N–Y pair (neutral atoms, isolated), lowest state found, referenced to the free atoms by scalar-relativistic r2SCAN (remark: not checked against measurements) => interaction energy (0.15 Å apart) 9086.1 eV, interaction energy (0.2 Å apart) 5303.6 eV, interaction energy (0.25 Å apart) 3426.2 eV, interaction energy (0.3 Å apart) 2275.1 eV, interaction energy (0.35 Å apart) 1554.1 eV, interaction energy (0.4 Å apart) 1093.9 eV
Kr–Rb pair (neutral atoms, isolated), lowest state found, referenced to the free atoms by scalar-relativistic Hartree-Fock (remark: not checked against measurements) => interaction energy (0.3 Å apart) 8508.6 eV, interaction energy (0.35 Å apart) 5768.6 eV, interaction energy (0.4 Å apart) 3994.0 eV, interaction energy (0.45 Å apart) 2877.9 eV, interaction energy (0.5 Å apart) 2154.2 eV, interaction energy (0.6 Å apart) 1171.1 eV
Ag–Cd pair (neutral atoms, isolated), lowest state found, referenced to the free atoms by scalar-relativistic ωB97M-V (remark: not checked against measurements) => interaction energy (2.4 Å apart) -0.093 eV, interaction energy (2.6 Å apart) -0.379 eV
an isolated pair of neutral Co and Ir atoms, lowest electronic state found, relative to the separate atoms by scalar-relativistic MP2 (remark: not checked against measurements) => interaction energy (0.35 Å apart) 7426.5 eV, interaction energy (0.9 Å apart) 237.1 eV
an isolated pair of neutral As and Mo atoms, lowest electronic state found, relative to the separate atoms by scalar-relativistic ωB97M-V (remark: not checked against measurements) => interaction energy (1.3 Å apart) 43.46 eV, interaction energy (1.4 Å apart) 27.07 eV, interaction energy (1.5 Å apart) 16.14 eV, interaction energy (1.6 Å apart) 8.974 eV, interaction energy (1.8 Å apart) 1.350 eV, interaction energy (2 Å apart) -1.454 eV
Rh–Au pair (neutral atoms, isolated), lowest state found, referenced to the free atoms by scalar-relativistic CCSD(T) (remark: not checked against measurements) => interaction energy (0.4 Å apart) 7993.0 eV, interaction energy (1 Å apart) 269.5 eV, interaction energy (1.1 Å apart) 169.9 eV, interaction energy (1.2 Å apart) 109.2 eV, interaction energy (1.3 Å apart) 70.27 eV, interaction energy (1.4 Å apart) 45.09 eV
an isolated pair of neutral H and Ta atoms, lowest electronic state found, relative to the separate atoms by scalar-relativistic LDA (remark: not checked against measurements; lacks spin-orbit coupling, which matters here) => interaction energy (1 Å apart) 7.533 eV, interaction energy (1.1 Å apart) 3.461 eV, interaction energy (1.2 Å apart) 0.831 eV, interaction energy (1.3 Å apart) -0.845 eV, interaction energy (1.4 Å apart) -1.876 eV
an isolated pair of neutral V and Ga atoms, lowest electronic state found, relative to the separate atoms by scalar-relativistic r2SCAN (remark: not checked against measurements; r2SCAN's free V atom has a configuration that isn't the lowest in CCSD(T)) => interaction energy (1.5 Å apart) 10.39 eV, interaction energy (1.6 Å apart) 6.615 eV, interaction energy (1.8 Å apart) 1.772 eV, interaction energy (2 Å apart) -0.492 eV, interaction energy (2.2 Å apart) -1.437 eV
B–Sn pair (neutral atoms, isolated), lowest state found, referenced to the free atoms by scalar-relativistic LDA (remark: not checked against measurements) => interaction energy (1.5 Å apart) 2.493 eV, interaction energy (1.6 Å apart) 0.204 eV, interaction energy (1.8 Å apart) -2.216 eV, interaction energy (2 Å apart) -3.357 eV
Tc–Ba pair (neutral atoms, isolated), lowest state found, referenced to the free atoms by scalar-relativistic MP2 (remark: not checked against measurements) => interaction energy (0.9 Å apart) 418.8 eV, interaction energy (1 Å apart) 268.4 eV, interaction energy (1.1 Å apart) 170.9 eV, interaction energy (1.2 Å apart) 109.7 eV, interaction energy (1.3 Å apart) 69.91 eV, interaction energy (1.4 Å apart) 43.72 eV
S–W pair (neutral atoms, isolated), lowest state found, referenced to the free atoms by scalar-relativistic Hartree-Fock (remark: not checked against measurements) => interaction energy (0.6 Å apart) 897.0 eV, interaction energy (0.7 Å apart) 532.1 eV, interaction energy (0.8 Å apart) 329.5 eV
an isolated pair of neutral Ag and Pb atoms, lowest electronic state found, relative to the separate atoms by scalar-relativistic r2SCAN (remark: not checked against measurements) => interaction energy (0.9 Å apart) 514.6 eV, interaction energy (1 Å apart) 327.5 eV, interaction energy (1.1 Å apart) 213.1 eV
Xe–Lu pair (neutral atoms, isolated), lowest state found, referenced to the free atoms by scalar-relativistic CCSD(T) (remark: not checked against measurements; less sure, as one determinant describes the pair poorly) => interaction energy (3 Å apart) 0.428 eV, interaction energy (3.25 Å apart) 0.218 eV, interaction energy (3.5 Å apart) 0.111 eV, interaction energy (3.75 Å apart) 0.052 eV
Ge–Ta pair (neutral atoms, isolated), lowest state found, referenced to the free atoms by scalar-relativistic ωB97M-V (remark: not checked against measurements; lacks spin-orbit coupling, which matters here) => interaction energy (1 Å apart) 177.1 eV, interaction energy (1.1 Å apart) 111.8 eV, interaction energy (1.2 Å apart) 71.06 eV, interaction energy (1.3 Å apart) 45.47 eV, interaction energy (1.4 Å apart) 29.21 eV, interaction energy (1.5 Å apart) 18.48 eV
P–Mn pair (neutral atoms, isolated), lowest state found, referenced to the free atoms by scalar-relativistic MP2 (remark: not checked against measurements) => interaction energy (0.5 Å apart) 773.4 eV, interaction energy (0.6 Å apart) 452.1 eV, interaction energy (0.7 Å apart) 276.5 eV, interaction energy (0.8 Å apart) 165.1 eV, interaction energy (0.9 Å apart) 96.88 eV, interaction energy (1 Å apart) 57.30 eV
P–Cr pair (neutral atoms, isolated), lowest state found, referenced to the free atoms by scalar-relativistic ωB97M-V (remark: not checked against measurements) => interaction energy (0.2 Å apart) 6985.7 eV, interaction energy (0.25 Å apart) 4475.3 eV, interaction energy (0.3 Å apart) 2965.5 eV, interaction energy (0.35 Å apart) 2010.1 eV, interaction energy (0.4 Å apart) 1411.2 eV, interaction energy (0.45 Å apart) 1023.6 eV
an isolated pair of neutral Mg and Sr atoms, lowest electronic state found, relative to the separate atoms by scalar-relativistic ωB97M-V (remark: not checked against measurements) => interaction energy (1.1 Å apart) 70.98 eV, interaction energy (1.2 Å apart) 50.92 eV, interaction energy (1.3 Å apart) 36.40 eV, interaction energy (1.4 Å apart) 26.26 eV, interaction energy (1.5 Å apart) 19.28 eV, interaction energy (1.6 Å apart) 14.48 eV
an isolated pair of neutral P and Rh atoms, lowest electronic state found, relative to the separate atoms by scalar-relativistic PBE0 (remark: not checked against measurements) => interaction energy (0.2 Å apart) 11990.5 eV, interaction energy (0.25 Å apart) 7350.4 eV, interaction energy (0.3 Å apart) 4846.9 eV, interaction energy (0.35 Å apart) 3376.4 eV, interaction energy (0.4 Å apart) 2383.5 eV, interaction energy (0.45 Å apart) 1701.3 eV
an isolated pair of neutral B and K atoms, lowest electronic state found, relative to the separate atoms by scalar-relativistic r2SCAN (remark: not checked against measurements) => interaction energy (2.2 Å apart) -0.645 eV
Ga–Nb pair (neutral atoms, isolated), lowest state found, referenced to the free atoms by scalar-relativistic Hartree-Fock (remark: not checked against measurements) => interaction energy (0.7 Å apart) 597.9 eV, interaction energy (0.8 Å apart) 355.5 eV, interaction energy (0.9 Å apart) 223.6 eV, interaction energy (1 Å apart) 145.3 eV, interaction energy (1.1 Å apart) 95.82 eV, interaction energy (1.2 Å apart) 63.82 eV
an isolated pair of neutral Cd and Ba atoms, lowest electronic state found, relative to the separate atoms by scalar-relativistic r2SCAN (remark: not checked against measurements) => interaction energy (0.35 Å apart) 9647.5 eV, interaction energy (0.4 Å apart) 6740.1 eV, interaction energy (0.45 Å apart) 4859.9 eV, interaction energy (0.5 Å apart) 3583.8 eV, interaction energy (0.6 Å apart) 2002.9 eV, interaction energy (0.7 Å apart) 1175.4 eV
Li–Cr pair (neutral atoms, isolated), lowest state found, referenced to the free atoms by scalar-relativistic CCSD(T) (remark: not checked against measurements) => interaction energy (0.3 Å apart) 700.5 eV, interaction energy (0.35 Å apart) 477.5 eV, interaction energy (0.4 Å apart) 336.8 eV, interaction energy (0.45 Å apart) 245.5 eV, interaction energy (0.5 Å apart) 184.2 eV, interaction energy (0.6 Å apart) 110.5 eV
Ne–In pair (neutral atoms, isolated), lowest state found, referenced to the free atoms by scalar-relativistic r2SCAN (remark: not checked against measurements) => interaction energy (1.1 Å apart) 56.05 eV, interaction energy (1.2 Å apart) 35.35 eV, interaction energy (1.3 Å apart) 22.40 eV, interaction energy (1.4 Å apart) 14.33 eV, interaction energy (1.5 Å apart) 9.284 eV, interaction energy (1.6 Å apart) 6.094 eV
Rb–Os pair (neutral atoms, isolated), lowest state found, referenced to the free atoms by scalar-relativistic MP2 (remark: not checked against measurements; lacks spin-orbit coupling, which matters here) => interaction energy (1.1 Å apart) 143.6 eV, interaction energy (1.2 Å apart) 91.18 eV, interaction energy (1.3 Å apart) 58.29 eV, interaction energy (1.4 Å apart) 37.31 eV, interaction energy (1.5 Å apart) 23.71 eV, interaction energy (1.6 Å apart) 14.62 eV
Ni–Te pair (neutral atoms, isolated), lowest state found, referenced to the free atoms by scalar-relativistic r2SCAN (remark: not checked against measurements) => interaction energy (0.3 Å apart) 8983.1 eV, interaction energy (0.35 Å apart) 6039.8 eV, interaction energy (0.4 Å apart) 4232.3 eV, interaction energy (0.45 Å apart) 3027.5 eV, interaction energy (0.5 Å apart) 2156.4 eV, interaction energy (0.6 Å apart) 1154.8 eV
O–Zr pair (neutral atoms, isolated), lowest state found, referenced to the free atoms by scalar-relativistic PBE0 (remark: not checked against measurements) => interaction energy (0.15 Å apart) 10531.7 eV, interaction energy (0.2 Å apart) 6187.0 eV, interaction energy (0.25 Å apart) 3929.8 eV, interaction energy (0.3 Å apart) 2581.6 eV, interaction energy (0.35 Å apart) 1755.4 eV, interaction energy (0.4 Å apart) 1235.1 eV
N–Ca pair (neutral atoms, isolated), lowest state found, referenced to the free atoms by scalar-relativistic r2SCAN (remark: not checked against measurements) => interaction energy (0.35 Å apart) 920.9 eV, interaction energy (0.4 Å apart) 667.7 eV, interaction energy (0.45 Å apart) 500.8 eV, interaction energy (0.6 Å apart) 219.6 eV, interaction energy (0.7 Å apart) 122.9 eV, interaction energy (0.8 Å apart) 68.89 eV
Cr–Ba pair (neutral atoms, isolated), lowest state found, referenced to the free atoms by scalar-relativistic MP2 (remark: not checked against measurements) => interaction energy (0.4 Å apart) 3969.4 eV, interaction energy (0.45 Å apart) 2850.9 eV, interaction energy (0.5 Å apart) 2047.3 eV, interaction energy (0.6 Å apart) 1103.8 eV, interaction energy (0.7 Å apart) 646.9 eV, interaction energy (0.8 Å apart) 404.6 eV
Ne–Pd pair (neutral atoms, isolated), lowest state found, referenced to the free atoms by scalar-relativistic Hartree-Fock (remark: not checked against measurements) => interaction energy (0.2 Å apart) 8588.8 eV, interaction energy (0.25 Å apart) 5288.1 eV, interaction energy (0.3 Å apart) 3449.1 eV, interaction energy (0.35 Å apart) 2375.0 eV, interaction energy (0.4 Å apart) 1705.9 eV, interaction energy (0.45 Å apart) 1245.5 eV
Br–Mo pair (neutral atoms, isolated), lowest state found, referenced to the free atoms by scalar-relativistic Hartree-Fock (remark: not checked against measurements) => interaction energy (0.3 Å apart) 9230.7 eV, interaction energy (0.35 Å apart) 6153.5 eV, interaction energy (0.4 Å apart) 4297.6 eV, interaction energy (0.45 Å apart) 3135.2 eV, interaction energy (0.5 Å apart) 2252.9 eV, interaction energy (0.6 Å apart) 1206.7 eV
H–Pb pair (neutral atoms, isolated), lowest state found, referenced to the free atoms by scalar-relativistic CCSD(T) (remark: not checked against measurements; lacks spin-orbit coupling, which matters here) => interaction energy (0.45 Å apart) 199.4 eV, interaction energy (0.5 Å apart) 146.9 eV, interaction energy (0.6 Å apart) 83.41 eV, interaction energy (0.7 Å apart) 49.72 eV, interaction energy (0.8 Å apart) 30.52 eV, interaction energy (0.9 Å apart) 18.68 eV
O–Tc pair (neutral atoms, isolated), lowest state found, referenced to the free atoms by scalar-relativistic r2SCAN (remark: not checked against measurements; r2SCAN's free Tc atom has a configuration that isn't the lowest in CCSD(T)) => interaction energy (1.4 Å apart) -2.456 eV, interaction energy (1.5 Å apart) -4.279 eV